When Al₂In₂As₃N (P3m1) is calculated with PET-OMat-S (machine-learned potential) (remark: doubtful: the cell and its end members may not have kept one structure), the energy of mixing from InAlN2 and InAlAs2 in the P3m1 structure is 170.7 meV/atom.
We ran GGA-PBEsol on Al₄In₄AsN₇ (P3m1) and found that its energy of mixing from InAlN2 and InAlAs2 in the P3m1 structure is 112.3 meV/atom.
We ran LDA on AlInAsN (P3m1) (remark: doubtful: it includes the strain energy of another functional's geometry) and found that its energy of mixing from InAlN2 and InAlAs2 in the P3m1 structure is 367.7 meV/atom.